Calculated properties

| compound | functional | remark | result |
|---|---|---|---|
| the gas-phase ligand exchange Ti(N(CH3)2)4 + SiH(CH3)3 → TiH(N(CH3)2)3 + Si(CH3)3(N(CH3)2) | PBE0-D3(BJ)//ωB97X-D3(BJ) | not checked against measurements; a lower saddle may exist | activation enthalpy at 298 K (from separated reactants, singlet path) 63.0 kJ/mol |
| HfF$_4$ + CH$_3$CH(CH$_3$)OH → Hf(CH$_3$CH(CH$_3$)O)F$_3$ + HF (protonolysis, gas phase) | CCSD(T)//ωB97X-D3(BJ) | the same calculation in ωB97M-V missed its lab check on activation energies; the saddle lies below the separated products; its basis overbinds saddles with such heavy atoms, so the barrier is probably too low | activation enthalpy at 298 K (from separated reactants, singlet path) -19.7 kJ/mol |
| gas-phase oxidative addition of N2H4 to IrCl3 to form Ir(NH2)2Cl3 | r²SCAN-D4//ωB97X-D3(BJ) | the same calculation in ωB97M-V missed its lab check on activation energies; strong spin-orbit coupling is left out | activation enthalpy at 298 K (from separated reactants, triplet path) -69.3 kJ/mol |
| reaction of WClF$_5$ with HCl to form WCl$_2$F$_4$ and HF in the gas phase | PW6B95-D3(BJ)//ωB97X-D3(BJ) | the same calculation in ωB97M-V missed its lab check on activation energies | activation enthalpy at 298 K (from separated reactants, singlet path) 100.4 kJ/mol |
| the gas-phase abstraction Zn(C2H5)2 + NH2 → Zn(CH3CH)(C2H5) + NH3 | PBE0-D3(BJ)//ωB97X-D3(BJ) | the same calculation in ωB97M-V missed its lab check on activation energies | activation enthalpy at 298 K (from separated reactants, doublet path) 3.4 kJ/mol |
| vapor-phase ligand metathesis of SiH$_2$I$_2$ with SiCl(CH$_3$)$_3$ giving SiHClI$_2$ and SiH(CH$_3$)$_3$ | r²SCAN-D4//ωB97X-D3(BJ) | not checked against measurements | activation enthalpy at 298 K (from separated reactants, singlet path) 166.5 kJ/mol |
| vapor-phase ligand metathesis of SnCl$_4$ with SiF$_4$ giving SnCl$_3$F and SiClF$_3$ | PBE0-D3(BJ)//ωB97X-D3(BJ) | not checked against measurements | activation enthalpy at 298 K (from separated reactants, singlet path) 122.7 kJ/mol |
| reaction of SiHCl$_3$ with (CH$_3$)$_3$CNH$_2$ to form SiHCl$_2$NHC(CH$_3$)$_3$ and HCl in the gas phase | CCSD(T)//ωB97X-D3(BJ) | the same calculation in ωB97M-V missed its lab check on activation energies | activation enthalpy at 298 K (from separated reactants, singlet path) 32.8 kJ/mol |